DFT results

Q: What does DFT-r2SCAN give for the (12-30) surface of Sr3V2O3S4 [P63] (ending in Sr (out of Sr2O) over O, S, O (out of OS), S (out of OS), VS, SrO (out of Sr2O) and S)?
A: The tensile surface stress averaged over directions is 0.2 N/m.

Task: estimate the DFT-r2SCAN result for Be5Pd(100) [F-43m] (top layer half a layer of Be, then 2 Be).
Answer: tensile surface stress averaged over directions 0.4 N/m

Task: estimate the DFT-r2SCAN result for CrSi2-type NbGe2(0001) (top layer NbGe2, then NbGe2).
Answer: tensile surface stress averaged over directions 2.7 N/m

Q: What does r²SCAN+rVV10 give for In4GeSb2Te(101) [I-42m] (top layer half a layer of Te, then In)?
A: The tensile surface stress averaged over directions is 0.5 N/m.

Q: What does r²SCAN+rVV10 give for Bi2Ca3O(021) [Cmcm] (top layer Bi, then Ca)?
A: The tensile surface stress averaged over directions is 0.9 N/m.

Task: estimate the DFT-r2SCAN result for TiGe(100) [Pnma] (top layer Ge, then Ti).
Answer: tensile surface stress averaged over directions 2.4 N/m

Q: What does DFT-r2SCAN give for the (110) surface of Pa [I4/mmm] (ending in Pa over Pa)?
A: The tensile surface stress averaged over directions is 2.1 N/m.

Q: What does DFT-r2SCAN give for Ga3ZnTi4(111) [Fmmm] (top layer half a layer of Zn, then Ti)?
A: The tensile surface stress averaged over directions is 1.8 N/m.

Task: estimate the DFT-r2SCAN result for the (001) surface of Fe5Ga [Cmmm] (ending in half a plane of Fe over Fe2Ga).
Answer: tensile surface stress averaged over directions 1.9 N/m

Task: estimate the DFT-r2SCAN result for BaKAsO4(001) [Pnma] (top layer Ba, then 2 O).
Answer: tensile surface stress averaged over directions 0.2 N/m

Task: estimate the DFT-r2SCAN result for Pd2B(100) [Pnnm] (top layer half a layer of B, then 2 Pd).
Answer: tensile surface stress averaged over directions 1.3 N/m

Q: What does DFT-r2SCAN give for 4H hexagonal Ag(10-11) (top layer half a layer of Ag, then Ag and Ag)?
A: The tensile surface stress averaged over directions is 1.0 N/m.

Q: What does DFT-r2SCAN give for monophosphate tungsten bronze W4O14P(001) (top layer O, then WO, O, O and W)?
A: The tensile surface stress averaged over directions is -1.0 N/m.

Q: What does DFT-r2SCAN give for Ru2GdGe2(101) [I4/mmm] (top layer Ge, then Ru)?
A: The tensile surface stress averaged over directions is 1.7 N/m.

Task: estimate the DFT-r2SCAN result for Sc4BBi2(103) [I4/mmm] (top layer half a layer of Sc, then Sc and Bi).
Answer: tensile surface stress averaged over directions 0.4 N/m

Q: What does DFT-r2SCAN give for RbSb2PO12S2(010) [P-1] (top layer half a layer of O, then half a layer of O and OS)?
A: The tensile surface stress averaged over directions is 0.3 N/m.

Q: What does DFT-r2SCAN give for Y2BaS3(10-10) [P-3m1] (top layer S (out of YS), then Y (out of YS) and BaS)?
A: The tensile surface stress averaged over directions is 0.6 N/m.

Task: estimate the DFT-r2SCAN result for Cu2Y(011) [Imma] (top layer YCu, then Cu).
Answer: tensile surface stress averaged over directions 0.6 N/m

Task: estimate the DFT-r2SCAN result for AuTi(001) [P4/mmm] (top layer half a layer of Au, then Ti).
Answer: tensile surface stress averaged over directions 1.2 N/m

Q: What does DFT-r2SCAN give for Zr5ScN6(001) [C2/m] (top layer half a layer of ScZr2, then 3 N)?
A: The tensile surface stress averaged over directions is 0.2 N/m.

Q: What does r²SCAN+U+rVV10 give for MnCsI3(10-10) [P6_3/mmc] (top layer CsI, then 2 I)?
A: The tensile surface stress averaged over directions is 0.0 N/m.

Q: What does DFT-r2SCAN give for Cu2GdSi2(101) [I4/mmm] (top layer half a layer of Gd, then Cu)?
A: The tensile surface stress averaged over directions is 0.8 N/m.

Q: What does DFT-r2SCAN give for AuPd5Ge(100) [P4/mmm] (top layer half a layer of Pd2Au, then Pd3Ge)?
A: The tensile surface stress averaged over directions is 1.3 N/m.

Task: estimate the DFT-r2SCAN result for Fe3Mn(0001) [P6_3/mmc] (top layer Fe3Mn, then Fe3Mn).
Answer: tensile surface stress averaged over directions 0.7 N/m

Q: What does DFT-r2SCAN give for Ni2CaSi2(103) [I4/mmm] (top layer Ni, then Si)?
A: The tensile surface stress averaged over directions is -0.3 N/m.

Q: What does DFT-r2SCAN give for AlAu2Sr(100) [Pnma] (top layer Au, then SrAu)?
A: The tensile surface stress averaged over directions is 0.6 N/m.

Q: What does DFT-r2SCAN give for the (0001) surface of ScIr3B2 [P6/mmm] (ending in half a plane of ScB2 over 3 Ir)?
A: The tensile surface stress averaged over directions is 5.9 N/m.

Q: What does DFT-r2SCAN give for double perovskite RhZnLa2O6(010) (top layer 2 O, then La)?
A: The tensile surface stress averaged over directions is 0.4 N/m.

Q: What does DFT-r2SCAN give for ZnRu6Si5(100) [Immm] (top layer ZnRu6Si5, then ZnRu6Si5)?
A: The tensile surface stress averaged over directions is 4.2 N/m.

Q: What does DFT-r2SCAN give for Mn2SmSi2(101) [I4/mmm] (top layer half a layer of Sm, then Mn)?
A: The tensile surface stress averaged over directions is 0.1 N/m.

Task: estimate the DFT-r2SCAN result for CrNbGe(10-10) [P-62m] (top layer Nb, then Ge).
Answer: tensile surface stress averaged over directions 2.1 N/m

Q: What does DFT-r2SCAN give for cubic ZnSe(110) (top layer ZnSe, then ZnSe)?
A: The tensile surface stress averaged over directions is 0.3 N/m.